Calculated properties

a single Ir adatom at a close-packed step of Ir(100) | transition-state theory on RPBE with r²SCAN+rVV10's prefactor (remark: the same calculation in r2SCAN+rVV10 missed its lab check on barriers; the prefactor is assumed, and may be tenfold off) | exchange rate per path for step descent at 25 °C 2e-07 s⁻¹ | exchange rate per path for step descent at 100 °C 0.0013 s⁻¹ | exchange rate per path for step descent at 250 °C 28 s⁻¹ | exchange rate per path for step descent at 400 °C 7200 s⁻¹
one adsorbed Cu atom at a B-type step (triangular microfacet) of Cu(111) with an alternating Cu–Zn step edge | transition-state theory on PBEsol with r²SCAN+rVV10's prefactor (remark: the same calculation in r2SCAN+rVV10 missed its lab check on barriers; the added element's arrangement is assumed; the prefactor is assumed, and may be tenfold off) | exchange rate per path for step descent at 25 °C 1e+10 s⁻¹ | exchange rate per path for step descent at 100 °C 2.9e+10 s⁻¹ | exchange rate per path for step descent at 250 °C 9.8e+10 s⁻¹
individual Mo adatom at the Rh(111) B-step with triangular microfacets | transition-state theory on PBEsol (remark: the same calculation in r2SCAN+rVV10 missed its lab check on barriers; the adatom is metastable, as it's lower once it enters or rearranges the surface; the prefactor is assumed, and may be tenfold off; only a scale, as the barrier is under 3 kT) | exchange rate per path for step descent at 25 °C 4.7e+11 s⁻¹ | exchange rate per path for step descent at 100 °C 7e+11 s⁻¹ | exchange rate per path for step descent at 250 °C 1.1e+12 s⁻¹ | exchange rate per path for step descent at 400 °C 1.4e+12 s⁻¹
single Ru adatom at a square-microfacet (A-type) step on Ru(0001) with Ti occupying every third site along its edge | transition-state theory on r²SCAN+rVV10 with PBEsol's prefactor (remark: this method missed its lab check on barriers; the adatom is metastable, as it's lower once it enters or rearranges the surface; the slab's magnetism may be an artefact; the added element's arrangement is assumed; the prefactor is assumed, and may be tenfold off) | exchange rate per path for step descent at 25 °C 4.6e+07 s⁻¹ | exchange rate per path for step descent at 100 °C 4.4e+08 s⁻¹ | exchange rate per path for step descent at 250 °C 5.7e+09 s⁻¹ | exchange rate per path for step descent at 400 °C 2.4e+10 s⁻¹